Compound & System & Functional & Remark & Result \\
\hline
interstitial H solute at the symmetric tilt grain boundary of C11b WSi2 with boundary plane (103) and tilt axis [010] & energetically preferred site, 1.00 nm² of boundary area per solute atom & DFT (r2SCAN) & - & minimum H-Si distance from the solute 1.80 angstrom; minimum H-W distance from the solute 1.85 angstrom; net Bader charge of the H solute -0.62 e; Voronoi volume VV of solute H 7.8 Å3 \\
interstitial H at the coincidence interface of C54 TiSi2(001) with two sheets of graphene & most stable site, one solute atom per 0.59 nm², matched at 1:4 surface cells, rotated by 0.1°, graphene strained by -2.8% and -3.4%, with a the shortest axis and c the longest & r²SCAN+rVV10 & an idealized interface, with no sites tried inside the graphene & minimum H-Si distance from the solute 1.56 angstrom; minimum H-Ti distance from the solute 2.01 angstrom; net Bader charge of the H solute -0.70 e; Hirshfeld magnetic moment of the hydrogen solute 0.00 μ_B; Voronoi volume VV of solute H 14.2 Å3 \\
H (interstitial) at the CoSi2/3C-SiC coincidence interface ((111)∥(111), both Si-terminated) & most favorable segregation site, 1 solute per 1.10 nm², supercell with 9:13 surface cells, rotation angle 13.9°, in-plane strains in SiC of 1.5% and 1.5% & DFT (r2SCAN) & an idealized interface, with no sites tried inside the SiC & minimum H-Si distance from the solute 1.45 angstrom; net Bader charge of the H solute -0.74 e; Voronoi volume VV of solute H 10.9 Å3 \\
interstitial H at the coherent interface of C54 TiSi2(001) with O-terminated α-quartz SiO2(0001) & most stable site, one solute atom per 0.59 nm², matched at 1:1 surface cells, rotated by 0.1°, SiO2 strained by -2.9% and -3.4%, with a the shortest axis and c the longest & DFT (r2SCAN) & an idealized interface, with no sites tried inside the SiO2 & minimum H-Si distance from the solute 1.51 angstrom; Voronoi volume VV of solute H 15.9 Å3 \\